Simulation summary

## BiNiTi<sub>3</sub> [P2<sub>1</sub>/m, #11]
r²SCAN results
size of the Bi NMR quadrupolar coupling C<sub>Q</sub>: 169 MHz
highest ν<sub>NQR</sub>(Bi): 27.7 MHz